DFT results

At the MS-B86bl level, ScRhCu4 (F-43m) shows an electronic density of states near the Fermi level (within about 0.4 eV) of 0.612 states/eV per atom.
At the DFT-PBEsol level, B substituting for C (site 4 of 7) in Hf4Zr3C7 (Cm) (1 in 21) shows a substitutional energy of 1.06 eV.
According to EV93, La3AuS6(110) surface (P-1) (3.6 Å film) has an E_vac − E_VBM of 4.93 eV.
At the optB86b-vdW level, Y2AgSe(110) surface (Cmcm) (11.7 Å film) shows an electronic density of states near the Fermi level (within about 0.2 eV) of 0.771 states/eV per atom.
At the DFT-PBEsol level, platinum-site copper in orthorhombic PtSi (Pnma) (6.25% Cu) shows an electronic density of states near the Fermi level (within about 0.4 eV) of 0.256 states/eV per atom.
At the DFT-PBEsol level, Ir3Rh(111) surface (Pm-3m) (8.8 Å film) shows a calculated VBM–CBM gap of 0.00 eV.
According to DFT (LDA), a (010) film of CaY2Te3 (about 9 Å thick) has an electronic density of states near the Fermi level (within about 0.2 eV) of 0.492 states/eV per atom.
At the DFT-PBEsol level, zirconium-site scandium in ZrMnFeP2 (I-4m2) (1 in 5) shows a substitutional energy of -0.18 eV.
According to DFT-r2SCAN, the (0001) surface of Mn3Ni (P63/mmc) (5.9 Å film) has a work function φ of 4.63 eV.
At the EAM (force field) level, Ti6Co5Cu (Immm) shows an atomic volume of 14.3 Å³/atom.
At the r2SCAN+D3(BJ)-ATM+SOC level, Sn substituting for Al (next to 8 Al and 4 Rh) in Rh2Al5 (P63/mmc) (1 in 20) (remark: doubtful: it includes the strain energy of another functional's geometry) shows a substitutional energy of 1.43 eV.
According to DFT-r2SCAN, the (100) surface of Ag2SnTe3 (Cmc21) (20.2 Å film) has a calculated VBM–CBM gap of 0.54 eV. Experimentally, bulk Ag2SnTe3 (phase not stated) has a band gap of 0.08 eV (electrical).
According to WC, ordered In0.375Al0.625P0.75Sb0.25 (Cm) has an electronic density of states near the Fermi level (within about 0.4 eV) of 0.086 states/eV per atom.
At the SevenNet-l3i5 (machine-learned potential) level, Sr2Ca2Mg2P2BiSb (Cm) shows an incompressibility of 39 GPa.
According to DD-RSH-CAM, a neutral bromine-site vacancy in Zn2PBr (P-4m2) (32-atom cell) (remark: doubtful: the moment doesn't fit the electron count, so bands are partly filled on this k-mesh) has a calculated max. energy gap near EF of 1.376 eV, a calculated highest occupied to lowest unoccupied eigenvalue gap of 0.000 eV, a net μ_spin per cell of 0.750 μB and a largest atomic spin magnetic moment of 0.026 μB.
At the r2SCAN+D3(BJ) level, ScAg2Zn (P4mm) shows a formation energy per atom of -0.19 eV atom⁻¹.